First-principles data

| Formula | Symmetry | Case | Theory | Result |
|---|---|---|---|---|
| ordered Sc₀.₅Al₀.₅N | P3m1, #156 | +2.4% biaxial (0001) strain at constant perpendicular cell length | DFT-PBEsol | energy relative to the unstrained cell 16.19 meV/atom; mean in-plane stress, positive in tension 8.599 GPa |
| carborundum | P3m1, #156 | uniaxial [11̄00] strain of +2%, laterally clamped | Tersoff (force field) | energy relative to the unstrained cell 6.278 meV/atom; uniaxial stress, positive in tension 9.414 GPa |
| ZrSiC₂ | P3m1, #156 | -4.5% biaxial (0001) strain at constant perpendicular cell length | DFT-r2SCAN | energy relative to the unstrained cell 67.92 meV/atom; mean in-plane stress, positive in tension -19.70 GPa |
| rhombohedral barium titanium oxide | - | uniaxial strain ∥ [0001]: +1.5% | DFT-PBE | energy relative to the unstrained cell 1.724 meV/atom; uniaxial stress, positive in tension 2.696 GPa |
| ZnO | F-43m | +0.75% biaxial strain in the (001) plane | RPBE | energy relative to the unstrained cell 0.422 meV/atom; mean in-plane stress, positive in tension 0.730 GPa |
| copper | - | under biaxial strain of -0.8% in the (001) plane | MACE-MPA-0 (machine-learned potential) | energy relative to the unstrained cell 0.512 meV/atom; mean in-plane stress, positive in tension -0.882 GPa |
| MgCdS2 | P3m1 | -1.5% uniaxial strain along [0001] | DFT-PBEsol | energy relative to the unstrained cell 1.058 meV/atom; uniaxial stress, positive in tension -0.866 GPa |
| carbon | R3̄m, #166 | under biaxial strain of -1.2% in the (0001) plane | rev-vdW-DF2 | energy relative to the unstrained cell 10.83 meV/atom; mean in-plane stress, positive in tension -15.61 GPa |
| zinc blende aluminium phosphide | F4̄3m, #216 | uniaxial strain ∥ [001]: +1% | PET-OMAD-S (machine-learned potential) | energy relative to the unstrained cell 0.527 meV/atom; uniaxial stress, positive in tension 0.813 GPa |
| D022 vanadium trialuminide | - | under biaxial strain of +3% in the (001) plane | MACE-MPA-0 (machine-learned potential) | energy relative to the unstrained cell 19.77 meV/atom; mean in-plane stress, positive in tension 6.816 GPa |
| NaCl-type lithium iodide | - | uniaxial strain ∥ [001]: -1% | PBE+SOC | energy relative to the unstrained cell 0.224 meV/atom; uniaxial stress, positive in tension -0.269 GPa |
| hexagonal La2O3 | P-3m1 | -3.6% uniaxial strain along [0001], other dimensions held | DFT-PBEsol | energy relative to the unstrained cell 9.045 meV/atom; uniaxial stress, positive in tension -5.033 GPa |
| zinc-blende SiGe | F-43m | -1.5% biaxial strain in the (001) plane, other dimensions held | GFN1-xTB (tight binding) | energy relative to the unstrained cell 5.870 meV/atom; mean in-plane stress, positive in tension -2.817 GPa |
| T2-MgAl2C2 | P-3m1 | +1.6% biaxial strain in the (11-20) plane, other dimensions held | PET-OMat-S (machine-learned potential) | energy relative to the unstrained cell 5.488 meV/atom; mean in-plane stress, positive in tension 4.771 GPa |
| rock salt lead(II) selenide | Fm3̄m, #225 | under biaxial strain of -1.5% in the (111) plane | DFT-PBEsol | energy relative to the unstrained cell 2.825 meV/atom; mean in-plane stress, positive in tension -1.045 GPa |
| wurtzite AlN | P63mc | +3% uniaxial strain along [1-100] | PET-MAD-S 1.6 (machine-learned potential) | energy relative to the unstrained cell 9.543 meV/atom; uniaxial stress, positive in tension 9.713 GPa |
| gallium(III) arsenide | - | under biaxial strain of -1.5% in the (111) plane | bond-order (force field) | energy relative to the unstrained cell 5.070 meV/atom; mean in-plane stress, positive in tension -2.421 GPa |
| potassium tetrabromopalladate | P4/mmm, #123 | uniaxial strain ∥ [001]: +3% | DFT-PBEsol | energy relative to the unstrained cell 1.480 meV/atom; uniaxial stress, positive in tension 0.510 GPa |
| ZnK₄As₂ | R3̄m, #166 | under biaxial strain of -1% in the (0001) plane | DFT-PBEsol | energy relative to the unstrained cell 0.946 meV/atom; mean in-plane stress, positive in tension -0.389 GPa |
| rutile germanium oxide | P4₂/mnm, #136 | under biaxial strain of +3% in the (001) plane | DFT-PBE | energy relative to the unstrained cell 13.89 meV/atom; mean in-plane stress, positive in tension 7.472 GPa |
| 2H-zinc(II) sulfide | - | under biaxial strain of +1.6% in the (0001) plane | Stillinger-Weber (force field) | energy relative to the unstrained cell 2.892 meV/atom; mean in-plane stress, positive in tension 1.468 GPa |
| cadmium(II) oxide | Fm3̄m, #225 | under biaxial strain of +0.75% in the (111) plane | SevenNet-0 (machine-learned potential) | energy relative to the unstrained cell 0.904 meV/atom; mean in-plane stress, positive in tension 1.406 GPa |
| rutile SnO2 | P42/mnm | +0.75% biaxial strain in the (001) plane | PET-MAD-S 1.6 (machine-learned potential) | energy relative to the unstrained cell 1.329 meV/atom; mean in-plane stress, positive in tension 2.313 GPa |
| ordered Ge₀.₂₅Si₀.₇₅ | P3m1, #156 | under biaxial strain of -1% in the (0001) plane | Tersoff (force field) | energy relative to the unstrained cell 2.717 meV/atom; mean in-plane stress, positive in tension -2.134 GPa |